optB88-vdW+U predicts that tetragonal LiZnPO4 (lithium zinc phosphate) in I-4 (-1% [100] uniaxial strain) has an energy relative to the unstrained cell of 0.262 meV/atom and a uniaxial stress, positive in tension of -0.550 GPa.

MACE-MPA-0+D3(BJ) (machine-learned potential) predicts that triclinic cesium bismuth oxide (Cs2Bi2O5) in P1 (ε = -2.25% along [100], all other strain components zero) has an energy relative to the unstrained cell of 2.967 meV/atom and a uniaxial stress, positive in tension of -1.926 GPa.

r2SCAN predicts that tetragonal calcium tin sulfide (CaSnS2) in P4/mmm (+1.5% (001) biaxial strain) has an energy relative to the unstrained cell of 4.843 meV/atom and a mean in-plane stress, positive in tension of 2.077 GPa.

PBEsol predicts that monoclinic Cd2Mg2STe3 in Cm (-2.4% (001) biaxial strain) has an energy relative to the unstrained cell of 5.779 meV/atom and a mean in-plane stress, positive in tension of -1.252 GPa.

r2SCAN gives tetragonal Al4As3GaP2 in I-4m2 (+1.5% [110] uniaxial strain) an energy relative to the unstrained cell of 1.364 meV/atom and a uniaxial stress, positive in tension of 1.353 GPa.

PET-MAD-S 1.6 (machine-learned potential) gives stannite CdCu2SiTe4 in I-42m (-2% [100] uniaxial strain) an energy relative to the unstrained cell of 1.242 meV/atom and a uniaxial stress, positive in tension of -0.690 GPa.

PBEsol gives Cd4HgSSe4 in R3m (+1.6% biaxial strain in the (0001) plane, other dimensions held) an energy relative to the unstrained cell of 5.187 meV/atom and a mean in-plane stress, positive in tension of 1.822 GPa.

PET-OMAD-S (machine-learned potential) predicts that BaCa3Zn4Ge4 in C2/m (-2.4% uniaxial strain along [001], other dimensions held) has an energy relative to the unstrained cell of 5.771 meV/atom and a uniaxial stress, positive in tension of -3.447 GPa.